Calculated properties

* amorphous mixed oxide of indium, gallium and zinc in the atomic proportions 2:3:1, O atom (bonded to 2 Ga and 1 Zn; 3.16 Å from the defect) at an O vacancy (charge +2; the missing O was bonded to 1 In, 2 Ga and 1 Zn; nearest metals Zn at 2.2 Å, Ga at 2.3 Å, Ga at 2.3 Å, In at 2.5 Å and Ga at 3.3 Å): LAK on r2SCAN geometries (remark: such values missed their lab check; a learned potential made the glass; includes a lasting rearrangement of the glass) quadrupole coupling C_Q of ¹⁷O 5.16 MHz